Computed values

* Ru5 V7(010) slab [Cmmm], 6.3 Å slab: HISS (remark: doubtful: it includes the strain energy of another functional's geometry) E_surf 2.87 J/m^2
* In3GaN2As2 [Cm], (010) surface, 9.6 Å film: PET-OMAD-S+D3(BJ) (machine-learned potential) E_surf 0.95 J/m^2
* Cu1 Ni2 W1(110) slab [P4/mmm], 5.6 Å slab: SevenNet-l3i5 (machine-learned potential) E_surf 2.35 J/m^2
* Cs1 Se2 Te1 Tl1(010) slab [C2/m], 5.4 Å slab: r²SCAN E_surf 0.13 J/m^2
* Ca1 Cu4 Zn4(101) slab [I4/m], 15.1 Å slab: HSE (remark: doubtful: it includes the strain energy of another functional's geometry) E_surf 1.09 J/m^2
* In1 Te1 Zr1(100) slab [I4/mmm], 4.0 Å slab: GGA-PBEsol E_surf 0.97 J/m^2
* Ag1 Cu9(100) slab [Cmmm], 3.6 Å slab: GGA-PBEsol E_surf 1.70 J/m^2
* CaGeO3 perovskite [Pnma], (001) surface, 5.3 Å film: HSE (remark: doubtful: it includes the strain energy of another functional's geometry) E_surf 0.89 J/m^2
* Sc2SiSe [R-3m], (11-20) surface, 7.6 Å film: HSE (remark: doubtful: it includes the strain energy of another functional's geometry) E_surf 1.31 J/m^2
* Y2Se3 [Fddd], (001) surface, 18.1 Å film: SG4 (remark: doubtful: it includes the strain energy of another functional's geometry) E_surf 0.48 J/m^2
* Au3Ag2In [P2/m], (001) surface, 6.4 Å film: PET-OMAD-S (machine-learned potential) (remark: doubtful) E_surf 0.88 J/m^2
* Mn2FeAl3 [P4/mmm], (110) surface, 4.0 Å film: SevenNet-0 (machine-learned potential) E_surf 1.69 J/m^2